A Si dangling bond (backed by two Si and one Ge, a centre of the Pb family) near the interface of SiO₂ on Si₀.₅Ge₀.₅(001) strained to the silicon lattice (0.9 Å into the Si0.5Ge0.5 from interface 1, total charge 0, reaction: Si-H + H2O → Si-OH + H2) was studied in r2SCAN+rVV10 (remark: one path at one site in one model; not checked against measurements), where its energy of the transition state relative to the neutral passivated site alone and H2O in the gas equals 1.15 eV and its energy of the final state relative to the neutral passivated site alone and H2O in the gas equals -0.69 eV.
a Ga DB backed by three N atoms near the interface of SiO₂ with the polar faces of Al₀.₂₅Ga₀.₇₅N (0.6 Å into the Al0.25Ga0.75N from interface 1, the metal face, (0001), of Al0.25Ga0.75N against SiO2, total charge 0, reaction: among the atoms of Ga-H + H2O, a step that breaks Ga-H, Ga-O and O-H and forms Al-O, Ga-O and H-H) was studied in DFT-HSE06 (remark: one path at one site in one model; a more direct path may be much lower; may include a change elsewhere in the stack; not checked against measurements), where its energy of the transition state relative to the neutral passivated site alone and H2O in the gas equals -0.08 eV.
A Si dangling bond (backed by three Si, a centre of the Pb family) near the interface of Si(001)/SiO₂ interface (0.9 Å into the Si from interface 1, total charge 0, reaction: Si-H + H2O → Si-OH + H2) was studied in DFT-r2SCAN (remark: one path at one site in one model; not checked against measurements), where its energy of the transition state relative to the neutral passivated site alone and H2O in the gas equals 1.47 eV and its energy of the final state relative to the neutral passivated site alone and H2O in the gas equals -0.51 eV.